| Formula | Space group | Case | Method | Isotropic shear modulus μ (Hill approximation) [GPa] | Isotropic Young's modulus in the Voigt–Reuss–Hill (VRH) scheme [GPa] | Poisson's ratio (Voigt–Reuss–Hill average) | Speed of sound (longitudinal, polycrystalline) [km s⁻¹] | Polycrystalline transverse sound velocity [km s⁻¹] | Debye characteristic temperature from elastic data [K] |
|---|---|---|---|---|---|---|---|---|---|
| orthorhombic C1 Co1 Ir1 Mg1 Ru1 | Pmm2, orthorhombic | SL with (m, n) = (2, 2) | MACE-MPA-0 (machine-learned potential) | 98.41 | 255.4 | 0.297 | 5.744 | 3.084 | 442.1 |